Computed values

low-density amorphous InGaZnO4 (5.53 g/cm³), Zn atom (bonded to 4 O at 1.89 to 2.04 Å), quenched, defect-free, sample ID 6; LAK on r2SCAN geometries (remark: such values missed their lab check; a learned potential made the glass); quadrupole coupling C_Q of ⁶⁷Zn: -29.1 MHz